Within r²SCAN, La$_4$CNF$_2$ (P2/m, #10) is found to have an elastic constant (C46) of 14.7 GPa.

Within r²SCAN, MgAg$_4$Sb (C2/m, #12) is found to have an elastic constant (C44) of 24.7 GPa, an elastic constant (C55) of 13.5 GPa, an elastic constant (C66) of 20.2 GPa, an elastic constant (C15) of 6.4 GPa, an elastic constant (C25) of -8.1 GPa and an elastic constant (C35) of 0.3 GPa.

Within r²SCAN, dhcp cobalt metal (P6$_3$/mmc, #194) is found to have an elastic constant (C11) of 379 GPa, an elastic constant (C12) of 185 GPa, an elastic constant (C13) of 112 GPa, an elastic constant (C33) of 431 GPa and an elastic constant (C44) of 92.0 GPa.

Y4SiSbSe2 (P2/m) was studied in r2SCAN+rVV10, where its elastic constant (C46) equals 19.1 GPa.

LuRuB$_2$ (Pnma, #62) was studied in r²SCAN, where its elastic constant (C11) equals 352 GPa, its elastic constant (C12) equals 83.4 GPa, its elastic constant (C13) equals 134 GPa, its elastic constant (C22) equals 414 GPa, its elastic constant (C23) equals 154 GPa and its elastic constant (C33) equals 354 GPa.

Within r²SCAN, Ag$_2$CrO$_4$ (disilver chromate) (Pnma, #62) is found to have an elastic constant (C11) of 82.1 GPa, an elastic constant (C12) of 55.0 GPa, an elastic constant (C13) of 55.5 GPa, an elastic constant (C22) of 115 GPa, an elastic constant (C23) of 53.7 GPa and an elastic constant (C33) of 75.2 GPa.

Within r²SCAN, NaLi$_3$Si$_6$ (Pnma, #62) is found to have an elastic constant (C11) of 95.7 GPa, an elastic constant (C12) of 25.6 GPa, an elastic constant (C13) of 19.7 GPa, an elastic constant (C22) of 143 GPa, an elastic constant (C23) of 25.7 GPa and an elastic constant (C33) of 110 GPa.

Sr$_2$LaNbN$_4$ (Pmn2$_1$, #31) was studied in r²SCAN, where its elastic constant (C11) equals 123 GPa, its elastic constant (C12) equals 87.2 GPa, its elastic constant (C13) equals 65.1 GPa, its elastic constant (C22) equals 138 GPa, its elastic constant (C23) equals 77.2 GPa and its elastic constant (C33) equals 80.8 GPa.

Ti$_3$NbMn$_4$ (Pmmm, #47) was studied in r²SCAN, where its elastic constant (C44) equals 94.3 GPa, its elastic constant (C55) equals 46.5 GPa and its elastic constant (C66) equals 53.2 GPa.

Within r²SCAN, CsH3P2O6 (P-1) is found to have an elastic constant (C45) of 0.7 GPa, an elastic constant (C46) of -1.0 GPa and an elastic constant (C56) of 3.0 GPa.

Ca$_3$Mn$_2$N$_4$ (C2/m, #12) was studied in r²SCAN, where its elastic constant (C44) equals 69.3 GPa, its elastic constant (C55) equals 40.3 GPa, its elastic constant (C66) equals 65.2 GPa, its elastic constant (C15) equals 11.1 GPa, its elastic constant (C25) equals -3.4 GPa and its elastic constant (C35) equals -7.9 GPa.

Within r²SCAN, MgPdAgAu (F$\bar{4}$3m, #216) (remark: elastically unstable) is found to have an elastic constant (C11) of 102 GPa, an elastic constant (C12) of 124 GPa and an elastic constant (C44) of 58.2 GPa.

ScHfAg$_2$Sn$_2$ (P3m1, #156) was studied in r²SCAN, where its elastic constant (C11) equals 170 GPa, its elastic constant (C12) equals 88.1 GPa, its elastic constant (C13) equals 58.0 GPa, its elastic constant (C33) equals 115 GPa, its elastic constant (C44) equals 48.3 GPa and its elastic constant (C14) equals 1.8 GPa.

Within r²SCAN, BaCa$_2$Mg$_9$ (R$\bar{3}$m, #166) is found to have an elastic constant (C11) of 56.5 GPa, an elastic constant (C12) of 17.3 GPa, an elastic constant (C13) of 16.4 GPa, an elastic constant (C33) of 62.1 GPa, an elastic constant (C44) of 21.2 GPa and an elastic constant (C14) of 3.7 GPa.

La$_4$GaSi$_3$ (Pmm2, #25) was studied in r²SCAN, where its elastic constant (C11) equals 122 GPa, its elastic constant (C12) equals 38.5 GPa, its elastic constant (C13) equals 28.5 GPa, its elastic constant (C22) equals 112 GPa, its elastic constant (C23) equals 45.6 GPa and its elastic constant (C33) equals 117 GPa.

Within r2SCAN+rVV10, Ca2IrGa (R3m) is found to have an elastic constant (C11) of 86.1 GPa, an elastic constant (C12) of 60.9 GPa, an elastic constant (C13) of 18.9 GPa, an elastic constant (C33) of 25.5 GPa, an elastic constant (C44) of 8.7 GPa and an elastic constant (C14) of 3.9 GPa.